Computed values

Within DFT-LDA, SeSi2 [#63] (at 2 GPa) is found to have a minimum optical phonon frequency ω_min at the Γ point (imaginary modes negative) of 55.22 cm^-1.